copper oxyselenite-II | r2SCAN meta-GGA | electron density of states mass: 7.5 m_e | effective density of conduction states at 300 K: 5.1e+20 per cm³ | distance to the next conduction band of its spin: 0.00 eV | hole mass: 15 m_e | hole density of states mass: 13 m_e | effective density of valence states at 300 K: 1.1e+21 per cm³